DFT results

Calculations on Ni₂AuCuN (P4/mmm, no. 123) with PBEsol+DMFT yield a largest screened d-shell local moment in the paramagnetic phase of 0.159 μ_B, a maximum equal-time d-shell moment of 1.042 μ_B and a quasiparticle mass enhancement of 1.553.
Calculations on CsCl-type cobalt aluminide with PBEsol+DMFT yield a largest screened d-shell local moment in the paramagnetic phase of 0.141 μ_B and a maximum equal-time d-shell moment of 1.312 μ_B.
With PBEsol+DMFT, we obtain for the (001) surface plane of CoPd₂ (C2/m, no. 12) (5.9 Å thick layer) a largest screened d-shell local moment in the paramagnetic phase of 1.789 μ_B and a maximum equal-time d-shell moment of 1.984 μ_B.
With PBEsol+DMFT, we obtain for C replacing N in V₃Ga₂N (P4₁32, no. 213) (25% C-doped) a largest screened d-shell local moment in the paramagnetic phase of 0.234 μ_B and a maximum equal-time d-shell moment of 1.846 μ_B.